Simulation summary

[SevenNet-l3i5 (machine-learned potential)] Zr2C (C2/m), Cl substituting for C, 1 in 12: energy of substitution = 0.46 eV
[WC] rock salt MgSe (No. 225), Ir replacing Mg, 1/16 substitution: total magnetic moment per cell = 0.926 μB, largest atomic spin magnetic moment = 0.453 μB
[DFT (r2SCAN)] Nb6Cu7 (R-3m), (10-11) surface, 12.6 Å film: surface energy σ = 2.30 J/m²
[vdW-DF3-opt1] TiCu2 (P6/mmm), Mg substituting for Ti, 1 in 9: energy of substitution = 1.08 eV
[LAK] Si9C (No. 82), neutral Si monovacancy (site 1 of 3), 30-atom simulation cell, Si-rich chemical potentials (remark: doubtful: it includes the strain energy of another functional's geometry): formation enthalpy = 3.91 eV
[DFT (PBEsol)] (1 0 1) Ti4Ru5Ge surface (No. 123), 6.0 Å thick film: DOS near E_F (about ±0.2 eV) = 0.565 states/eV per atom
[DFT (PBEsol)] Hf3Ti7Ga3Sb3 (No. 189), As replacing Sb, 1/6 substitution: energy of substitution = -1.08 eV
[DFT (PBEsol)] Mg2Ta4Se3S5 (No. 6): bulk elastic modulus = 88 GPa
[r2SCAN+D3(BJ)-ATM] (1 0 0) Sr2TaO4 surface (No. 139), 4.0 Å thick film: workfunction = 2.63 eV
[DFT (r2SCAN)] Zn2Al7 (P-31m), (10-10) surface, 16.9 Å film: workfunction = 4.11 eV
[DFT (PBEsol)] Y3Ag3SnSe8 (No. 166): DOS near E_F (about ±0.4 eV) = 0.245 states/eV per atom
[r2SCAN+SOC] Sc9Ga3O2 (No. 164), Pb replacing Ga (site 2 of 2), 1/6 substitution: energy of substitution = 0.37 eV
[r2SCAN+SOC] Pd4Au3Sn2 (No. 12): DOS near E_F (about ±0.2 eV) = 0.300 states/eV per atom
[HSE12s] Cu2InO4 (No. 88), neutral In-on-Cu antisite, simulation box of 28 atoms: total magnetic moment per cell = 4 μB, largest atomic spin magnetic moment = 0.769 μB
[vdW-DF2] MgCdIn4O8 (No. 160), neutral Mg-on-In antisite (6-fold site), simulation box of 28 atoms (remark: doubtful: a missing or small moment may come from starting with too little spin, or none): calculated largest spacing between adjacent energy levels near the Fermi level = 0.810 eV, calculated energy of the lowest unoccupied state relative to the highest occupied state = 0.000 eV
[hybrid DFT (HSE06)] (1 1 0) Ti3WRu2 surface (No. 123), 6.5 Å thick film (remark: doubtful: it includes the strain energy of another functional's geometry): surface energy σ = 3.05 J/m²